First-principles data

formula & space group & case & theory & theoretical energy band gap [eV] \\
\hline
CaAgSn2 & P4/nmm & lattice fixed to that of CaAgBi2 & hybrid DFT (HSE06) & 0.00 \\
SrMg3PbN4 & Cm & +3% uniaxial strain along [001], other dimensions held & hybrid DFT (HSE06) & 1.25 \\
Rh7Ni2 & P-31m & - & HISS & 0.00 \\
bismuth indate & Pnma & - & DFT (r2SCAN) & 2.99 \\